DFT results

[PBEsol] In3Na5O4 (I4/mmm): formation energy = -0.94 eV/atom
[PW91] HfNbO4 (P-4m2) (remark: doubtful: it includes the strain energy of another functional's geometry): formation energy = -2.92 eV/atom
[r2SCAN] Sc2InBN4 (P2/m) (remark: doubtful: it includes the strain energy of another functional's geometry): formation energy = -1.04 eV/atom
[PBE] C5Sn3 (P-43m): formation energy = 1.25 eV/atom
[r2SCAN] HfO6Sr2Ti (Pmm2): formation energy = -3.52 eV/atom
[PW91] ScAlO3 (scandium aluminate) (P4/mbm): formation energy = -3.14 eV/atom
[PET-MAD-S 1.6 (machine-learned potential)] Ge4SSeTe2 (Pm): formation energy = -0.09 eV/atom
[PET-OMat-S (machine-learned potential)] Ca3LaSi8 (P-4m2): formation energy = -0.44 eV/atom
[PBEsol] AsBGa2Sb2 (Imm2): formation energy = 0.11 eV/atom
[r2SCAN] ClNNi2 (P-4m2) (remark: doubtful: it includes the strain energy of another functional's geometry): formation energy = 0.03 eV/atom
[vdW-DF-cx] S4SbV (P-6m2), ferromagnetic (remark: doubtful: it includes the strain energy of another functional's geometry): formation energy = -0.45 eV/atom
[r2SCAN] Sn2Si5Ge7 (Imm2), Imm2 order with 48% unlike pairs: formation energy = 0.05 eV/atom